Calculated properties

orthorhombic In₂ZnMg₂ (No. 38) by r²SCAN => zinc electric field gradient (Vzz) 3.95 ×10²¹ V/m², EFG asymmetry parameter η at the Zn site 0.69, Zn quadrupolar coupling magnitude 11.6 MHz, highest nuclear quadrupole resonance frequency of zinc 3.25 MHz
monoclinic Pd₂Ni₂Zr₂HfAs₄ (No. 6) by r²SCAN => hafnium electric field gradient (Vzz) 13.4 ×10²¹ V/m², EFG asymmetry parameter η at the Hf site 0.67, Hf quadrupolar coupling magnitude 1090 MHz, highest nuclear quadrupole resonance frequency of hafnium 222 MHz
Pb2Fe(CN)6 (P-3) by r²SCAN+rVV10 => nitrogen electric field gradient (Vzz) -4.84 ×10²¹ V/m², EFG asymmetry parameter η at the N site 0.17, N quadrupolar coupling magnitude 2.39 MHz, highest nuclear quadrupole resonance frequency of nitrogen 1.90 MHz
K2PtCl6-type TcCs₂Cl₆ by r²SCAN+rVV10 => cesium electric field gradient (Vzz) 0.031 ×10²¹ V/m², EFG asymmetry parameter η at the Cs site 0.00, Cs quadrupolar coupling magnitude 0.0026 MHz, highest nuclear quadrupole resonance frequency of cesium 0.0006 MHz, technetium electric field gradient (Vzz) 0.00 ×10²¹ V/m², chlorine electric field gradient (Vzz) 14.6 ×10²¹ V/m²